DFT results

## one Li atom on substrate-free monolayer 1H-MoS₂ with one vacant Mo site
RPBE on r2SCAN+rVV10 geometries results
remark: not checked against measurements; leaving the opening costs more
cross-layer diffusion barrier from the global-minimum site: 0.67 eV

## one P atom filling a monovacancy 0.7 Å beneath the Mo(111) surface
RPBE on rescaled rev-vdW-DF2 geometries results
remark: the same calculation in rev-vdW-DF2 missed its lab check on pure metals
substitution energy E_sub with PH₃ gas minus 3/2 H₂ as the P reservoir and solid Mo as the Mo reservoir: -1.23 eV
segregation energy relative to the equivalent site 5.2 Å below the surface (negative if this site is favored): -1.77 eV

## an interstitial H2 molecule in amorphous In-Ga oxide (In:Ga = 1:1), mean over sites beside voids
HSE06 + transition-state theory with r2SCAN prefactors results
remark: a learned potential made the glass; not checked against measurements
log10 of the lowest-barrier reaction rate (per second) from H₂ to metal-bound H and hydroxyl at 100 °C in charge state 0: 5.0
log10 of the lowest-barrier reaction rate (per second) from H₂ to metal-bound H and hydroxyl at 250 °C in charge state 0: 7.0
log10 of the lowest-barrier reaction rate (per second) from H₂ to metal-bound H and hydroxyl at 400 °C in charge state 0: 8.1

## the gas-phase reaction Al(CH3CH(CH3)O)(CH3)2 + Si(OH)(OSiH3)3 → Al(OSi(OSiH3)3)(CH3CH(CH3)O)(CH3) + CH4, second reactant: a molecular model of a lone silanol; surface modeled: silica
ωB97X-D3(BJ) results
entropy of activation at 298 K and 1 bar (singlet pathway, from separated reactants): -260.8 J/(mol K)
ZPE correction to the singlet barrier height measured from the isolated reactants: 2.1 kJ mol⁻¹

## In-Ga-Zn oxide (amorphous, 1:1:4 metal atomic ratio), O atom (bonded to 3 In and 1 Zn; 2.80 Å from the defect) at interstitial H (charge +1; as a hydroxyl; nearest metals Ga at 2.5 Å, Zn at 2.5 Å, Zn at 2.6 Å, Zn at 2.7 Å and In at 2.8 Å)
LAK on r2SCAN geometries results
remark: such values missed their lab check; a learned potential made the glass
¹⁷O quadrupole coupling constant (C_Q): -2.33 MHz

## an extra Zn atom in amorphous TiN, relaxed from the largest voids, mean over sites
r2SCAN results
remark: not checked against measurements; a learned potential made the glass
solution energy relative to bulk Zn: 1.37 eV

## CCHCHCC on the mixed aluminum/rhodium-terminated RhAl (110) surface
r2SCAN+rVV10//rev-vdW-DF2 results
remark: the same calculation in rev-vdW-DF2 missed its lab check
formation energy relative to CH₄(g) and H₂(g): 8.28 eV

## reaction [SiF₃–OB(OH)₃]⁻(aq) + OH⁻(aq) (Si–O cleavage, borosilicate glass cluster model), 3 further explicit waters, etchant at 1 mol/L, a second alternative to the lowest path found, associative path
r2SCAN-D4/SMD//B3LYP-D4 results
remark: this method missed its lab check; continuum solvation is poor at so high a charge
free energy of activation ΔG_act (25 °C, max. rise from reactants or any prior minimum): 60.6 kJ mol⁻¹

## hexagonal IrAl₃ (P6₃/mmc, hexagonal)
HSE06 results
remark: not checked against measurements; the lattice has imaginary phonons at 295 K in one or more functionals
SF, summed over both spins: 10.6 Å⁻²
average carrier speed at the Fermi level: 7.15 ×10⁵ m/s
Fermi-level DOS per atom: 0.201 states/(eV atom)

## reactant complex of the gas-phase oxidative addition Rh(Me-amd)(CO) + HCl → RhH(Me-amd)Cl(CO), singlet; Me-amd: N,N'-dimethylacetamidinate
ωB97X-D3(BJ) results
distance between the Cl and H atoms whose bond is broken in the reaction: 1.29 Å
Mayer bond order for the chlorine–hydrogen bond that undergoes cleavage in the reaction: 0.94
distance between the Rh and Cl atoms that become bonded in the reaction: 2.41 Å
Mayer bond order for the rhodium–chlorine bond established in the course of the reaction: 0.40
distance between the Rh and H atoms that become bonded in the reaction: 2.92 Å
Mayer bond order for the rhodium–hydrogen bond established in the course of the reaction: 0.00

## hydroxylated bixbyite In₂O₃(111), OH_br density = 3.4 nm⁻² (br = bridging), reaction O-H* + O-InMe2* → (O)2InMe* + CH4 (later ligand exchange; following O-H* + InMe3 → O-InMe2* + CH4; the grafted In is bonded to one O and one OH of the surface), 1.78 nm² cell
transition-state theory on r2SCAN+rVV10 results
remark: this method missed its lab check on barriers; a lower path may exist
log10 of the rate constant in s⁻¹ at 100 °C: -4.3
log10 of the rate constant in s⁻¹ at 200 °C: -0.6
log10 of the rate constant in s⁻¹ at 300 °C: 1.8
log10 of the rate constant in s⁻¹ at 400 °C: 3.5

## the gas-phase dissociative ionization e⁻ + Hf(vinyl)(OMe)3 → Hf(vinyl)(OMe)2 + OCH3⁺ (rearranged) + 2 e⁻
B2GP-PLYP-D3(BJ)//ωB97X-D3(BJ) results
remark: not checked against measurements
thermochemical threshold Eth(0 K): 12.54 eV